{"compound": "AgSn2Sb2", "space_group": "C2/m", "method": "r2SCAN+rVV10", "field gradient Vzz (Ag) [×10²¹ V/m²]": -0.22, "field gradient's asymmetry (Ag)": 0.06, "field gradient Vzz (Sn) [×10²¹ V/m²]": 4.07, "field gradient's asymmetry (Sn)": 0.04, "field gradient Vzz (Sb) [×10²¹ V/m²]": 0.83, "field gradient's asymmetry (Sb)": 0.87}
{"compound": "FeIr", "space_group": "C2/m, no. 12", "method": "r²SCAN", "field gradient Vzz (Fe) [×10²¹ V/m²]": 3.55, "field gradient's asymmetry (Fe)": 0.46}
{"compound": "MgCdZn2Te4", "space_group": "I-42m", "method": "r2SCAN+rVV10", "field gradient Vzz (Zn) [×10²¹ V/m²]": 0.76, "field gradient's asymmetry (Zn)": 0.00, "quadrupole coupling size (Zn) [MHz]": 2.26, "highest NQR line (Zn) [MHz]": 0.677, "field gradient Vzz (Te) [×10²¹ V/m²]": -12.7, "field gradient's asymmetry (Te)": 0.30}
{"compound": "Sc₆RuBi₂", "space_group": "P6̄2m, no. 189", "method": "r²SCAN", "field gradient Vzz (Ru) [×10²¹ V/m²]": 8.69, "field gradient's asymmetry (Ru)": 0.09, "quadrupole coupling size (Ru) [MHz]": 96.7, "highest NQR line (Ru) [MHz]": 29.0, "field gradient Vzz (Bi) [×10²¹ V/m²]": -1.53, "field gradient's asymmetry (Bi)": 0.35}
{"compound": "Ca₃Ga₂Sn₄", "space_group": "C2/m, no. 12", "method": "r²SCAN", "field gradient Vzz (Ga) [×10²¹ V/m²]": 4.16, "field gradient's asymmetry (Ga)": 0.22, "quadrupole coupling size (Ga) [MHz]": 17.2, "highest NQR line (Ga) [MHz]": 8.67}
{"compound": "RbAlTe₂", "space_group": "I4/mcm, no. 140", "method": "r2SCAN+rVV10", "field gradient Vzz (Rb) [×10²¹ V/m²]": 5.66, "field gradient's asymmetry (Rb)": 0.00, "quadrupole coupling size (Rb) [MHz]": 18.3, "highest NQR line (Rb) [MHz]": 9.14, "field gradient Vzz (Al) [×10²¹ V/m²]": -0.56, "field gradient's asymmetry (Al)": 0.00}
{"compound": "Y₅P₄Se", "space_group": "C2/m, no. 12", "method": "r²SCAN", "field gradient Vzz (Se) [×10²¹ V/m²]": -1.19, "field gradient's asymmetry (Se)": 0.36}
{"compound": "LiY₄Ru₃", "space_group": "P4/mmm, no. 123", "method": "r²SCAN", "field gradient Vzz (Li) [×10²¹ V/m²]": 0.01, "field gradient Vzz (Y) [×10²¹ V/m²]": 3.69, "field gradient's asymmetry (Y)": 0.86}
{"compound": "Eu(CH₃ON)₂(HCO₂)₃", "space_group": "C2, no. 5", "method": "r²SCAN", "field gradient Vzz (N) [×10²¹ V/m²]": -5.34, "field gradient's asymmetry (N)": 0.25, "quadrupole coupling size (N) [MHz]": 2.64, "highest NQR line (N) [MHz]": 2.15}
{"compound": "Rb4AgBr3", "space_group": "Cmmm", "method": "r2SCAN+rVV10", "field gradient Vzz (Ag) [×10²¹ V/m²]": -0.58, "field gradient's asymmetry (Ag)": 0.49}
{"compound": "Ce₂Ir₃Be", "space_group": "R3̄m, no. 166", "method": "r²SCAN", "field gradient Vzz (Be) [×10²¹ V/m²]": -0.37, "field gradient's asymmetry (Be)": 0.00, "quadrupole coupling size (Be) [MHz]": 0.468, "highest NQR line (Be) [MHz]": 0.234}
{"compound": "KAg(NO₃)₂", "space_group": "P2₁/c, no. 14", "method": "r²SCAN", "field gradient Vzz (K) [×10²¹ V/m²]": 1.24, "field gradient's asymmetry (K)": 0.55, "quadrupole coupling size (K) [MHz]": 1.80, "highest NQR line (K) [MHz]": 0.945, "field gradient Vzz (Ag) [×10²¹ V/m²]": -5.40, "field gradient's asymmetry (Ag)": 0.92}